Computed values

At the GGA-PBEsol level, monoclinic RbNaCdO₂ in C2/c shows an enthalpy of formation of -1.18 eV atom⁻¹. According to vdW-DF-C09, ZnCd2HgTe4 in P-42m (remark: doubtful: it includes the strain energy of another functional's geometry) has an enthalpy of formation of -0.19 eV atom⁻¹. At the MS-B86bl level, rhombohedral Ta₃C₂ in R3̄c (remark: doubtful: it includes the strain energy of another functional's geometry) shows an enthalpy of formation of -0.57 eV atom⁻¹. At the HSE06 hybrid DFT level, orthorhombic Ca₁₂Sn₂SiGeO₄ in Pmm2 shows an enthalpy of formation of -1.62 eV atom⁻¹. At the HSE06 hybrid DFT level, La2Cu3Al in P63/mmc (remark: doubtful: it includes the strain energy of another functional's geometry) shows an enthalpy of formation of -0.28 eV atom⁻¹. According to r2SCAN meta-GGA, monoclinic Fe₃Co₆Ni₄Pd₂ in Cm (remark: doubtful: it includes the strain energy of another functional's geometry) has an enthalpy of formation of 0.05 eV atom⁻¹. At the rev-vdW-DF2 level, monoclinic RuAg₂S₂F₄ in C2/m shows an enthalpy of formation of -1.01 eV atom⁻¹. According to r2SCAN-L, tetragonal BaPt₂Zn₄ in P4₂/mnm (remark: doubtful: it includes the strain energy of another functional's geometry) has an enthalpy of formation of -0.57 eV atom⁻¹. According to HSE06 hybrid DFT, tetragonal Cs₃PtO₄ in I4/mmm (remark: doubtful: it includes the strain energy of another functional's geometry) has an enthalpy of formation of -0.81 eV atom⁻¹. At the r2SCAN+D3(BJ) level, rhombohedral CaMgP₂Te₆ in R3 shows an enthalpy of formation of -0.53 eV atom⁻¹. At the r2SCAN+SOC level, Pb5S2Se3 in Immm shows an enthalpy of formation of -0.57 eV atom⁻¹. At the HSE06 hybrid DFT level, orthorhombic Ba₂SrS₃ in Immm shows an enthalpy of formation of -2.31 eV atom⁻¹.